[HSE06 on r²SCAN geometries] a-InGaZnO4 cooled at a rate of 3 × 10¹² K/s, O atom (bonded to 1 In, 1 Ga and 2 Zn; 3.91 Å from the defect) at interstitial H (charge -1; as H on metal; nearest metals Ga at 1.7 Å, Zn at 1.9 Å, Ga at 2.4 Å, Ga at 2.6 Å and Ga at 3.2 Å) (remark: such values missed their lab check; a learned potential made the glass; usually not the lowest form at this charge): ¹⁷O C_Q = -2.96 MHz